First-principles data

r2SCAN+rVV10 run on VW8(110) slab in I4/mmm, d_slab = 13.3 Å (remark: doubtful) finished: density of states within about 0.2 eV of the Fermi energy = 0.574 states/eV per atom
DFT (r2SCAN) run on Ti2TaBi(110) slab in P4/mmm, d_slab = 7.4 Å finished: density of states within about 0.2 eV of the Fermi energy = 1.090 states/eV per atom
hybrid DFT (HSE06) run on CaY2O2(100) slab in I4/mmm, d_slab = 9.7 Å (remark: doubtful) finished: density of states within about 0.2 eV of the Fermi energy = 0.467 states/eV per atom
hybrid DFT (HSE06) run on HfV3C4(11-20) slab in R-3m, d_slab = 4.5 Å finished: density of states within about 0.2 eV of the Fermi energy = 0.337 states/eV per atom
DFT (r2SCAN) run on Mn2FeGa(110) slab in F-43m, d_slab = 4.0 Å finished: density of states within about 0.2 eV of the Fermi energy = 0.665 states/eV per atom, spin polarisation in the vicinity of the Fermi level = -21.19 %, maximum local spin moment = 3.659 μB
MS-PBEl run on Pd4SiP(110) slab in I41/amd, d_slab = 4.0 Å finished: density of states within about 0.2 eV of the Fermi energy = 0.504 states/eV per atom
mBEEF run on Pd2AgGa in P4/mmm, (110) surface, 4.1 Å film (remark: doubtful) finished: density of states within about 0.2 eV of the Fermi energy = 0.489 states/eV per atom
r2SCAN+SOC run on Sc3Sb2S(10-10) slab in P-3m1, d_slab = 13.6 Å finished: density of states within about 0.2 eV of the Fermi energy = 0.422 states/eV per atom
BEEF-vdW run on CaGa4(100) slab in I4/mmm, d_slab = 8.6 Å finished: density of states within about 0.2 eV of the Fermi energy = 0.405 states/eV per atom
hybrid DFT (HSE06) run on Ag6Al(11-20) slab in R-3, d_slab = 11.3 Å finished: density of states within about 0.2 eV of the Fermi energy = 0.271 states/eV per atom
vdW-DF run on Sc3Ru2Ir(10-10) slab in P-3m1, d_slab = 3.9 Å finished: density of states within about 0.2 eV of the Fermi energy = 0.737 states/eV per atom
vdW-DF2 run on MnNi3 in I4/mmm (remark: not the ground state) finished: density of states within about 0.2 eV of the Fermi energy = 1.695 states/eV per atom, ⟨vF⟩ = 1.606 10⁵ m/s, spin polarisation in the vicinity of the Fermi level = 7.05 %, maximum local spin moment = 2.798 μB; vs measured: MnNi3 (Pm-3m): ordered moment = 3.15 μB (for Mn, atomically ordered alloy, approximate value)
DFT (r2SCAN) run on Mg6Y2Zr in P6/mmm finished: density of states within about 0.2 eV of the Fermi energy = 0.879 states/eV per atom
AM05 run on AuAg5 in P4/mmm, (110) surface, 4.1 Å film finished: density of states within about 0.2 eV of the Fermi energy = 0.248 states/eV per atom
LDA (VWN) run on EuCu2Si2(100) slab in I4/mmm, d_slab = 4.0 Å finished: density of states within about 0.2 eV of the Fermi energy = 0.930 states/eV per atom, spin polarisation in the vicinity of the Fermi level = 36.01 %, maximum local spin moment = 6.747 μB
hybrid DFT (HSE06) run on Mn2Fe3Al3(010) slab in Immm, d_slab = 7.9 Å finished: density of states within about 0.2 eV of the Fermi energy = 0.267 states/eV per atom, spin polarisation in the vicinity of the Fermi level = -9.74 %, maximum local spin moment = 3.475 μB